According to scalar-relativistic PBE0, an isolated pair of neutral F and Ti atoms (lowest electronic state found, classical scattering by the repulsive part of the potential, by centre-of-mass energy) (remark: not checked against measurements) has a momentum-transfer cross section (at 100 eV) of 2.15 Å², a momentum-transfer cross section (at 300 eV) of 1.25 Å², a momentum-transfer cross section (at 1000 eV) of 0.614 Å² and a momentum-transfer cross section (at 3000 eV) of 0.255 Å².
According to scalar-relativistic PBE0, an isolated pair of neutral F and Ni atoms (lowest electronic state found, classical scattering by the repulsive part of the potential, by centre-of-mass energy) (remark: not checked against measurements) has a momentum-transfer cross section (at 100 eV) of 2.25 Å², a momentum-transfer cross section (at 300 eV) of 1.29 Å², a momentum-transfer cross section (at 1000 eV) of 0.632 Å² and a momentum-transfer cross section (at 3000 eV) of 0.290 Å².
At the r2SCAN+rVV10 level, one Sb atom on free-standing graphene with a six-atom hole (one ring) whose 6 rim atoms each carry one H (remark: not checked against measurements; assumes that the spin changes freely) shows a barrier to pass through the sheet from where it lands of 1.57 eV.
According to r2SCAN + harmonic transition-state theory, near-interface V_O, a-Al₂O₃ on bixbyite In₂O₃(001) (0.0 Å into the amorphous Al2O3 from interface 2, total charge +1, reaction: H in the O vacancy → the vacancy + H on a nearby anion) (remark: one path at one site in one model; only H's modes are counted; no tunnelling; not checked against measurements) has a kinetic isotope effect on the forward rate, hydrogen over deuterium (at 125 °C) of 1.4 and a kinetic isotope effect on the forward rate, hydrogen over deuterium (at 400 °C) of 1.4.
At the r2SCAN+rVV10 level, the reaction [C6H6N]* + Ru(dmbd)(CO)3 → [C6H6N]Ru(dmbd)(CO)2* + CO (Ru(dmbd)(CO)3 = tricarbonyl(2,3-dimethylbutadiene)ruthenium) at a full inhibitor layer of aniline (bound by aniline → C6H6N* + ½ H2; 4.5 per nm²) on bare TiN(100) (1.78 nm² cell) (remark: not checked against measurements; from a constrained structure, not a true saddle) shows a transition-state energy (relative to the separated reactants) of 4.34 eV.
At the transition-state theory on HSE06-D3(BJ)//r2SCAN+rVV10 level, the reaction AsH3(g) → AsH2* + H* (dissociative adsorption) at the two atoms of one dimer (bare Si and bare Si) on clean (2×1)-reconstructed Si₀.₅Ge₀.₅(001) (2.46 nm² supercell) (remark: r2SCAN+rVV10 missed its lab check on barriers; one random arrangement of the alloy) shows a log10 of the rate of crossing the barrier in s⁻¹ (from the gas at 1 Torr, per free site, 800 °C) of 4.5, a log10 of the rate of crossing the barrier in s⁻¹ (from the gas at 1 Torr, per free site, 1000 °C) of 4.2, a log10 of the rate constant of crossing the barrier in s⁻¹ (from the adsorbed state, 400 °C) of 7.1, a log10 of the rate constant of crossing the barrier in s⁻¹ (from the adsorbed state, 600 °C) of 8.4, a log10 of the rate constant of crossing the barrier in s⁻¹ (from the adsorbed state, 800 °C) of 9.2 and a log10 of the rate constant of crossing the barrier in s⁻¹ (from the adsorbed state, 1000 °C) of 9.7.
At the RPBE ΔSCF on r2SCAN+rVV10 geometries level, an O atom (bonded to C and Ti, and to Ru of the surface) of intact adsorbed Ti(OMe)4 on bare RuAl(110) surface (adsorbed at a surface density of 1.00 × 10¹⁴ per cm²) (remark: its lab check passed, but had no case like this) shows a core-level O 1s binding energy (from the Fermi level, calibrated to one measured line) of 531.12 eV.
At the rev-vdW-DF2 level, dissociation of adsorbed AlHBr into AlH* and Br* on Al-terminated Al₃Ti(110) shows a Al-Br distance in the transition state (breaking bond) of 3.17 Å, a magnitude of the transition state's imaginary frequency (rigid slab) of 44 cm-1, a net Bader charge on the adsorbate in the transition state of -0.81 e and a zero-point correction to the forward barrier of -0.03 eV.
According to transition-state theory on r2SCAN+rVV10, the reaction [C4H9N]H* + HfCl4 → [C4H9N]HfCl3* + HCl at a full inhibitor layer of butylamine (bound by BuNH2 → C4H10N* + ½ H2; 6.1 per nm²), less one molecule per cell, on bare W(110) surface (1.48 nm² supercell, gas pressure 10 Pa) (remark: not checked against measurements; from a constrained structure, not a true saddle; the top may be a constrained point on the way into the layer; with estimated vibrations) has a Arrhenius activation energy of the reaction from the adsorbed state (250 °C) of 2.01 eV, a log10 of the prefactor of the reaction from the adsorbed state in s⁻¹ (250 °C) of 12.1, a log10 of the rate constant of the reaction from the adsorbed state in s⁻¹ (250 °C) of -7.2 and a log10 of the reaction probability per collision (250 °C) of -20.6.
At the ωB97M-V//ωB97X-D3(BJ) level, the gas-phase dissociation Pd(hfac)2⁻ → Pd(hfac)⁻ + hfac (hfac: hexafluoroacetylacetonato) (remark: not checked against measurements) shows a dissociation energy at 0 K of 4.40 eV.
At the DFT (LDA) level, Ca-alloyed SrTiO₃ perovskite with 4 Ca on the Sr sublattice per 8 formula units (single quasirandom Pm structure, (001) thin film at a biaxial misfit strain of 0%, pseudocubic lattice parameters a ≤ b) (remark: not checked against measurements; the perovskite cell's tilts and polarity may come from its cation order; for one orientation of the dopants) shows a mean bond angle at the anions that join octahedra of 159.9 degrees.
At the DFT (r2SCAN) level, cubic calcium fluoride (CaF₂) in Fm3̄m, cubic (CaF2-type, under uniaxial tensile stress along [110]) (remark: past the first instability in r2SCAN) shows a transverse strain (perpendicular to the load and to [001], at 12.5% tensile strain) of -4.7 %, a transverse strain (perpendicular to the load and to [001], at 15% tensile strain) of -5.5 %, a transverse strain (perpendicular to the load and to [001], at 17.5% tensile strain) of -6.0 %, a transverse strain (perpendicular to the load and to [001], at 20% tensile strain) of -6.5 %, a transverse strain (perpendicular to the load and to [001], at 22.5% tensile strain) of -7.0 % and a transverse strain (perpendicular to the load and to [001], at 25% tensile strain) of -7.5 %.